First-principles data

Task: estimate the DFT-HSE06 result for a pair made of a Mg dopant on an Al site and a Zn dopant on an Al site in corundum (Al2O3) (most favourable atomic arrangement for each defect charge) (remark: the supercell may bias an open shell's anisotropy; not checked against measurements).
Answer: strain derivative of the defect formation energy, dE_f/dε, for biaxial tension in the (001) plane, q = -1, E_F at the VBM -337 meV/%, lowest slope of formation energy vs. tensile strain among defect orientations, uniaxial stress along [100], charge -1, Fermi level at the valence band maximum -138 meV/% and maximum strain derivative of the defect formation energy over orientations, uniaxial tension along [100], charge state -1, Fermi level at the VBM -106 meV/%

Q: What does PBEsol on HSE06 geometries give for a pair made of a Hf dopant on a Si site and a P dopant on a Si site in β-Si3N4 in P63/m (charge 0, spin 1/2, about C1 symmetry, nucleus: Hf with 5 N at 1.99 to 2.71 Å, part of the defect and with the most spin) (remark: this charge is never the stable one)?
A: The spin density integrated over the atom's Voronoi cell is 0.338 electrons.

Q: What does HSE06 on r2SCAN geometries give for a Ga atom (bonded to 4 O at 1.81 to 1.95 Å) (the higher in coupling of 2 such) in amorphous gallium-zinc oxide (1:1 Ga:Zn) (non-defective cell, melt-quench realization 5) (remark: such values missed their lab check; a learned potential made the glass)?
A: The C_Q(⁷¹Ga) is 26.9 MHz.

Q: What does DFT-r2SCAN give for an O atom (bonded to 1 In and 2 Ga; to 1 In, 2 Ga and 1 Zn without the defect; 3.91 Å from the defect) at an O vacancy (charge 0; the missing O was bonded to 2 Ga and 1 Zn; nearest metals Ga at 1.6 Å, Zn at 1.7 Å, Ga at 2.2 Å, Ga at 2.6 Å and In at 3.3 Å) in amorphous In-Ga-Zn oxide (In:Ga:Zn = 1:4:1) (remark: such values missed their lab check; a learned potential made the glass)?
A: The C_Q (e²qQ/h) of ¹⁷O is 4.87 MHz and the EFG asymmetry parameter η is 0.49.

Q: What does harmonic transition-state theory on r2SCAN+rVV10//rev-vdW-DF2 give for SiH3CH3* → SiH2CH3* + H* on Co/Si-terminated CoSi(100) with 3.2 Me-amd per nm² (1.56 nm² cell, Me-amd: N,N'-dimethylacetamidinate) (remark: the same calculation in rev-vdW-DF2 missed its lab check on clean surfaces' barriers; the layer rearranges into a lower form than its reference; the layer has a lower arrangement that the search missed; the slab's lower magnetic state isn't used)?
A: The log₁₀(k_−1/s⁻¹), reverse step, per site with θ = 1 for each reacting adsorbate, T = 300 °C is 5.8.

Q: What does DFT-r2SCAN give for an In atom (bonded to 5 O; to 6 O without the defect; 2.53 Å from the defect) at an O vacancy (charge +2; the missing O was bonded to 4 In; nearest metals In at 2.3 Å, In at 2.5 Å, In at 2.5 Å, In at 3.1 Å and In at 3.6 Å) in amorphous In-Ga-Zn oxide (In:Ga:Zn = 10:1:1) (remark: such values missed their lab check, which had only other elements; a learned potential made the glass; the sign means little, as η is near 1)?
A: The ¹¹⁵In quadrupole coupling C_Q (eQV_zz/h) is 202 MHz and the EFG asymmetry parameter η is 0.99.

Q: What does ωB97M-V/C-PCM//B3LYP-D4 give for the aqueous cleavage of the Si-Ge bond of SiH2(GeH3)-GeH3 (a cluster model of SiGe) by OH⁻ (6 further explicit waters, etchant at 1 mol/L, associative path) (remark: this method missed its lab check; ωB97M-V's barriers for Ge and SiGe are far above those from measured etch rates)?
A: The Gibbs free energy of activation ΔG‡ at 25 °C for the greatest climb from the reactants or any previously reached minimum is 49.4 kJ/mol and the per-bond log10 TST rate (rate in s⁻¹) for 1 M etchant at T = 25 °C is 4.1.

Task: estimate the r2SCAN+rVV10 on rev-vdW-DF2 geometries result for an ordered monolayer of the carboxylic acid C13H10O2 (R-COOH → RCOO* + ½ H2, R = biphenyl-4-yl) on unmodified cobalt (0001) (coverage 3.17 molecules nm⁻², 1 per surface cell) (remark: not checked against measurements).
Answer: reaction energy per molecule relative to the uncoated surface and gas-phase molecules (negative = favorable) -1.62 eV and bare-substrate work function 5.14 eV

Task: estimate the r2SCAN ΔSCF on r2SCAN+rVV10 geometries result for an N atom (in C9H24HfN3; bonded to 2 C and Hf; one of 2 alike) of reacted Hf(NEtMe)4 (split into C9H24HfN3 (on Mo and O) and C3H8N (on Mo)) on Mo(110), with half a layer of O in threefold hollows (2×1) (coverage 0.55 per nm²) (remark: not checked against measurements; other products may be lower).
Answer: core-level N 1s binding-energy shift (relative to N bonded to 2 C and Hf in gaseous Hf(NEtMe)4, after adding the adsorbate-free surface's work function) 0.14 eV, initial-state part of the N 1s shift (relative to N bonded to 2 C and Hf in gaseous Hf(NEtMe)4, after adding the adsorbate-free surface's work function) 1.58 eV and final-state (screening) part of the N 1s shift (relative to N bonded to 2 C and Hf in gaseous Hf(NEtMe)4, after adding the adsorbate-free surface's work function) -1.44 eV

Task: estimate the DFT-r2SCAN result for a Bi dopant on an In site in InP (most favourable atomic arrangement for each defect charge).
Answer: isotropic elastic dipole in charge state +2 with the Fermi level at the VBM (positive for lattice expansion) 5.5 eV

Q: What does DFT-r2SCAN give for (111) cleavage through a layer of substitutional Ta on Rh sites in cubic Rh in Fm-3m (4.0 Ta atoms/nm² (1 per 4 primitive surface cells), charge-neutral supercell, cleaved between atomic layers 2.19 Å apart) (remark: r2SCAN probably overstates the clean faces' magnetism)?
A: The rigid-body separation energy E_sep at a crack opening of 2.2 Å is 4.600 J/m² and the energy per unit area to pull the two halves far apart without relaxation is 4.972 J/m².

Q: What does rev-vdW-DF2 give for cyclo[C(CH2)CHCHCHCH] adsorbed on Si-terminated ZrSi2(021) (axes c < a < b)?
A: The vibrational zero-point energy change accompanying adsorption is 0 eV, the net Bader charge of the adsorbate is -1.25 e, the ΔWF on adsorption, 0.92 nm² per adsorbate is -0.68 eV and the top harmonic vibrational frequency of the adsorbed species is 3132 1/cm.

Q: What does r2SCAN molecular dynamics give for the recoil ejection of OH from the surface of a-SiO2, 2.1 –OSiMe3 + 2.1 –OH per nm² (1.45 nm² cell, 0 K, one simulation of a 8.33 eV kick along the outward normal to the whole OH unit, which is anchored by 1 O-Si bond and whose O sits 4.09 Å below the top atom) (remark: may be off, as the trajectory didn't conserve energy well; a learned potential made the glass)?
A: The greatest atomic displacement in the substrate at the instant the recoiling OH escapes is 3.06 Å.

Q: What does HSE06 (partly with r2SCAN force constants) + T-matrix and Boltzmann transport give for a Mg interstitial defect in cubic diamond (C) (1E20 defects/cc, defect charge -2, free-carrier scattering off) (remark: the same calculation in r2SCAN missed its lab check on dopants that give free carriers; from a small supercell, whose images affect the defect strongly)?
A: The mean phonon relaxation rate due to defect scattering at 4 THz is 2.0 ns⁻¹, the mean phonon relaxation rate due to defect scattering at 6 THz is 21 ns⁻¹, the mean phonon relaxation rate due to defect scattering at 8 THz is 310 ns⁻¹, the mean phonon relaxation rate due to defect scattering at 12 THz is 250 ns⁻¹, the mean phonon relaxation rate due to defect scattering at 16 THz is 230 ns⁻¹ and the mean phonon relaxation rate due to defect scattering at 24 THz is 210 ns⁻¹.

Q: What does r2SCAN+rVV10 give for GaMe3 adsorbed on bare Si(111), with adatoms and rest atoms (2×2) (coverage 0.65 per nm², intact) (remark: at best metastable, as a reacted form is lower in r2SCAN+rVV10)?
A: The E_def(surface) is 0.05 eV, the adsorbate deformation energy is 0.49 eV, the interaction energy of the strained adsorbate and surface in the distortion/interaction analysis is -1.57 eV and the nonlocal correlation contribution to the adsorption energy (dispersion) is -0.31 eV.

Q: What does HSE06 on r2SCAN+rVV10 geometries give for a 6-layer stack of BN in Ab Bc Ca Bc Ab Bc stacking (sites lettered from the bottom, anions in capitals) (remark: not checked against measurements)?
A: The calculated energy gap is 5.48 eV.